| compound | symmetry | system | functional | result | experiment |
|---|---|---|---|---|---|
| monoclinic Rb2WO4 (dirubidium tungstate) | C2/m, monoclinic | - | DFT-HSE06 | static k value 7.5 | - |
| orthorhombic Cu2FeGeS4 | Pmn21, orthorhombic | - | DFT-r2SCAN | theoretical density 4.31 g/cc; signed distance to the hull of all other phases (positive above) 9 meV/atom; cohesive energy of the solid 3.98 eV/atom | Cu2FeGeS4 (tetragonal, I-42m): density = 4.26 g/cm³ (X-ray density) |
| rhombohedral Ho3S2(01-15) | R-3m, rhombohedral | - | DFT-r2SCAN | γ_surf 0.77 J m⁻² | - |
| monoclinic ordered Mg0.5Cd0.5Te0.75Se0.25 | C2, monoclinic | - | r2SCAN+rVV10 | V/N 32.3 A^3/atom | - |
| tetragonal BaAg2Sn2(1 0 3) | I4/mmm, tetragonal | - | r2SCAN+rVV10 | work function 3.69 eV | - |
| tetragonal HfZnAl2(2 1 2) | P4/mmm, tetragonal | - | r2SCAN+rVV10 | γ_surf 2.02 J m⁻² | - |
| orthorhombic Y2Pt3Ge5 | Ibam, orthorhombic | - | DFT-r2SCAN | V/N 18.6 A^3/atom | - |
| GaTa3O9 | Pmc21 | (100) surface | DFT-r2SCAN | γ_surf 0.74 J m⁻² | - |